Compound  Case  Theory  Remark  Result
gas-phase abstraction Rh(EtCp)(cod) + OH → Rh(cyclo[CH2CH2CHCHCH2CHCHCH])(EtCp) + H2O  cod: 1,5-cyclooctadiene  ωB97M-V//ωB97X-D3(BJ)  this method missed its lab check on transition metals' reaction enthalpies  enthalpy change from reactants to products at 298 K -120.4 kJ mol⁻¹; Gibbs free energy change for the reaction at 100 °C and 1 bar -127.4 kJ mol⁻¹; Gibbs free energy change for the reaction at 200 °C and 1 bar -129.4 kJ mol⁻¹; Gibbs free energy change for the reaction at 300 °C and 1 bar -131.5 kJ mol⁻¹; Gibbs free energy change for the reaction at 400 °C and 1 bar -133.6 kJ mol⁻¹
Si(OCH3)4 + SiH3N(CH3)2 → Si(N(CH3)2)(OCH3)3 + SiH3OCH3 (ligand exchange, gas phase)  -  r2SCAN-D4//ωB97X-D3(BJ)  not checked against measurements  enthalpy change from reactants to products at 298 K 6.2 kJ mol⁻¹
the gas-phase protolysis ReCl5 + (CH3)3CNH2 → Re((CH3)3CNH)Cl4 + HCl  -  ωB97M-V//ωB97X-D3(BJ)  this method missed its lab check on transition metals' reaction enthalpies; strong spin-orbit coupling is left out  enthalpy change from reactants to products at 298 K -63.2 kJ mol⁻¹; Gibbs free energy change for the reaction at 100 °C and 1 bar -52.8 kJ mol⁻¹; Gibbs free energy change for the reaction at 200 °C and 1 bar -49.6 kJ mol⁻¹; Gibbs free energy change for the reaction at 300 °C and 1 bar -46.4 kJ mol⁻¹; Gibbs free energy change for the reaction at 400 °C and 1 bar -43.3 kJ mol⁻¹
gas-phase ligand exchange Rh(EtCp)(chd) + Al(CH3)3 → Rh(CH3)(chd) + Al(EtCp)(CH3)2  chd: 1,3-cyclohexadiene  r2SCAN-D4//ωB97X-D3(BJ)  not checked against measurements  enthalpy change from reactants to products at 298 K 181.3 kJ mol⁻¹
the gas-phase protolysis Sc(N(CH3)2)3 + CH3OH → Sc(N(CH3)2)2(CH3O) + HN(CH3)2  -  ωB97M-V//ωB97X-D3(BJ)  this method missed its lab check on transition metals' reaction enthalpies  enthalpy change from reactants to products at 298 K -81.7 kJ mol⁻¹; Gibbs free energy change for the reaction at 100 °C and 1 bar -90.2 kJ mol⁻¹; Gibbs free energy change for the reaction at 200 °C and 1 bar -92.1 kJ mol⁻¹; Gibbs free energy change for the reaction at 300 °C and 1 bar -93.9 kJ mol⁻¹; Gibbs free energy change for the reaction at 400 °C and 1 bar -95.6 kJ mol⁻¹
protonolysis reaction Sn(CH3)4(g) + PH3(g) → Sn(CH3)3(PH2)(g) + CH4(g)  -  PW6B95-D3(BJ)//ωB97X-D3(BJ)  -  enthalpy change from reactants to products at 298 K -63.1 kJ mol⁻¹
protonolysis reaction In(CH3)3(g) + CH3CH2OH(g) → In(CH3CH2O)(CH3)2(g) + CH4(g)  -  PW6B95-D3(BJ)//ωB97X-D3(BJ)  -  enthalpy change from reactants to products at 298 K -75.0 kJ mol⁻¹
the gas-phase ligand exchange Mo((CH3)3CN)2Cl2 + Al(CH3)3 → Mo((CH3)3CN)2(CH3)Cl + Al(CH3)2Cl  -  r2SCAN-D4//ωB97X-D3(BJ)  not checked against measurements  enthalpy change from reactants to products at 298 K -32.3 kJ mol⁻¹
protonolysis reaction MoCl3F(g) + HF(g) → MoCl2F2(g) + HCl(g)  -  PW6B95-D3(BJ)//ωB97X-D3(BJ)  the same calculation in ωB97M-V missed its lab check on transition metals' reaction enthalpies  enthalpy change from reactants to products at 298 K 15.7 kJ mol⁻¹
protonolysis reaction Nb(CH3)3Cl2(g) + CH3OH(g) → Nb(CH3O)(CH3)3Cl(g) + HCl(g)  -  ωB97M-V//ωB97X-D3(BJ)  this method missed its lab check on transition metals' reaction enthalpies  enthalpy change from reactants to products at 298 K -13.8 kJ mol⁻¹; Gibbs free energy change for the reaction at 100 °C and 1 bar -10.9 kJ mol⁻¹; Gibbs free energy change for the reaction at 200 °C and 1 bar -10.0 kJ mol⁻¹; Gibbs free energy change for the reaction at 300 °C and 1 bar -9.1 kJ mol⁻¹; Gibbs free energy change for the reaction at 400 °C and 1 bar -8.3 kJ mol⁻¹
abstraction Al(CH3)3(g) + Br(g) → Al(CH2)(CH3)2(g) + HBr(g)  -  PBE0-D3(BJ)//ωB97X-D3(BJ)  -  enthalpy change from reactants to products at 298 K 41.6 kJ mol⁻¹
abstraction Ga(C2H5)3(g) + F(g) → Ga(CH3CH)(C2H5)2(g) + HF(g)  -  PW6B95-D3(BJ)//ωB97X-D3(BJ)  -  enthalpy change from reactants to products at 298 K -171.7 kJ mol⁻¹
protonolysis reaction Ga(C2H5)(CH3O)2(g) + CH3OH(g) → Ga(CH3O)3(g) + C2H6(g)  -  r2SCAN-D4//ωB97X-D3(BJ)  -  enthalpy change from reactants to products at 298 K -60.0 kJ mol⁻¹
protonolysis reaction Nb(CH3)3Cl2(g) + HI(g) → Nb(CH3)3ClI(g) + HCl(g)  -  CCSD(T)//ωB97X-D3(BJ)  the same calculation in ωB97M-V missed its lab check on transition metals' reaction enthalpies  enthalpy change from reactants to products at 298 K 11.3 kJ mol⁻¹
oxidative addition reaction Ru(CO)4 + GeH4 → RuH(GeH3)(CO)4 in the gas phase  -  CCSD(T)//ωB97X-D3(BJ)  the same calculation in ωB97M-V missed its lab check on transition metals' reaction enthalpies  enthalpy change from reactants to products at 298 K -157.2 kJ mol⁻¹
the gas-phase protolysis SnClF3 + HF → SnF4 + HCl  -  ωB97M-V//ωB97X-D3(BJ)  -  enthalpy change from reactants to products at 298 K 37.0 kJ mol⁻¹; Gibbs free energy change for the reaction at 100 °C and 1 bar 40.0 kJ mol⁻¹; Gibbs free energy change for the reaction at 200 °C and 1 bar 40.7 kJ mol⁻¹; Gibbs free energy change for the reaction at 300 °C and 1 bar 41.5 kJ mol⁻¹; Gibbs free energy change for the reaction at 400 °C and 1 bar 42.3 kJ mol⁻¹
protonolysis reaction Ti(CH3)Cl3(g) + HCOOH(g) → Ti(HCOO)(CH3)Cl2(g) + HCl(g)  -  PBE0-D3(BJ)//ωB97X-D3(BJ)  the same calculation in ωB97M-V missed its lab check on transition metals' reaction enthalpies  enthalpy change from reactants to products at 298 K 22.0 kJ mol⁻¹
protonolysis reaction AlCl3(g) + PH3(g) → Al(PH2)Cl2(g) + HCl(g)  -  CCSD(T)//ωB97X-D3(BJ)  -  enthalpy change from reactants to products at 298 K 100.5 kJ mol⁻¹
the gas-phase protolysis IrCl3 + HCOOH → Ir(HCOO)Cl2 + HCl  -  r2SCAN-D4//ωB97X-D3(BJ)  the same calculation in ωB97M-V missed its lab check on transition metals' reaction enthalpies; strong spin-orbit coupling is left out  enthalpy change from reactants to products at 298 K -30.0 kJ mol⁻¹
gas-phase protolysis Ni(CH2CHCH2)Cp + HBr → Ni(CH2CHCH2)Br + CpH  -  PBE0-D3(BJ)//ωB97X-D3(BJ)  the same calculation in ωB97M-V missed its lab check on transition metals' reaction enthalpies  enthalpy change from reactants to products at 298 K 28.2 kJ mol⁻¹
Nb(CH3O)5 + SiH3N(CH3)2 → Nb(N(CH3)2)(CH3O)4 + SiH3OCH3 (ligand exchange, gas phase)  -  ωB97M-V//ωB97X-D3(BJ)  not checked against measurements  enthalpy change from reactants to products at 298 K 6.3 kJ mol⁻¹; Gibbs free energy change for the reaction at 100 °C and 1 bar 9.6 kJ mol⁻¹; Gibbs free energy change for the reaction at 200 °C and 1 bar 10.7 kJ mol⁻¹; Gibbs free energy change for the reaction at 300 °C and 1 bar 11.9 kJ mol⁻¹; Gibbs free energy change for the reaction at 400 °C and 1 bar 13.0 kJ mol⁻¹
exchange reaction NbBr5(g) + SiH2I2(g) → NbBr4I(g) + SiH2BrI(g)  -  PW6B95-D3(BJ)//ωB97X-D3(BJ)  not checked against measurements  enthalpy change from reactants to products at 298 K -4.2 kJ mol⁻¹
the gas-phase silylation Pt(MeCp)(CH3)3 + Si2Cl6 → Pt(SiCl3)(MeCp)(CH3)2 + SiCl3CH3  -  PW6B95-D3(BJ)//ωB97X-D3(BJ)  not checked against measurements  enthalpy change from reactants to products at 298 K -172.3 kJ mol⁻¹
exchange reaction Ir(CH3)3F3(g) + Al(CH3)3(g) → Ir(CH3)4F2(g) + Al(CH3)2F(g)  -  PBE0-D3(BJ)//ωB97X-D3(BJ)  not checked against measurements; strong spin-orbit coupling is left out  enthalpy change from reactants to products at 298 K -155.7 kJ mol⁻¹